Computed values

- Co4N (Pm-3m): DFT (r2SCAN) mass density 8.16 g/cc, decomposition energy (negative if stable) 94 meV per atom, E_coh 4.65 eV/atom, total density of states (TDOS) at E_F 0.98 per eV per atom
- I3InV (Cmcm): r2SCAN+rVV10 energy separation to the next conduction band at the CBM 0.40 eV, smallest separation ΔE_min to the next band for near-edge hole states 0.00 eV, m_h* along the lightest direction 1.19 m0, largest principal effective mass of holes 3.33 m0, abs(E_v↑ − E_v↓) 0.78 eV, vertical energy spacing from the valence band edge to the next band below 0.24 eV
- MgPtSi (Pnma): DFT (r2SCAN) net magnetization 0.00 μB per atom
- N7Sc4Ti4 (R3m): DFT (r2SCAN) E_f -1.94 eV/atom
- GaHfSe3 (C2/m): r2SCAN+rVV10 net magnetization 0.00 μB per atom
- Al3La (P63/mmc): the RPA on two polymorphs (on r2SCAN's orbitals) RPA total-energy difference with respect to the other phase (positive if this one is higher) 68 meV per atom
- GeSi2 (Imma): the study of doping limits (r2SCAN, against HSE06's band edges) n-type doping limit below the conduction band minimum -1.05 eV
- In9Nd11Ni4 (Cmmm): DFT (r2SCAN) modulus of rigidity 31 GPa, Young's modulus (Y) 80 GPa
- Gd2Mg2NO11Si3Y (I-4): DFT (r2SCAN) Young's modulus (Y) 238 GPa
- FLi2O2Sc (Pmmn): DFT (r2SCAN) modulus of rigidity 62 GPa, Young's modulus (Y) 155 GPa
- HfTe (P4/nmm): r2SCAN+D3 B_0 54 GPa
- In26LiMoP26 (110) (F-43m): r2SCAN+rVV10 ionization potential 5.24 eV
- C14 ZrAl2 (P63/mmc), (10-13) surface: DFT (r2SCAN) specific surface energy 1.83 J m-2
- Co2PdTe6 (P-31m): r2SCAN+rVV10 E_exf 38.7 meV Å⁻²
- Ir4MnOsRe2 (Pmma): DFT (r2SCAN) E_f -0.25 eV/atom
- Ni3Zn2Ge4 (P-3m1): DFT (r2SCAN) net magnetization 0.00 μB per atom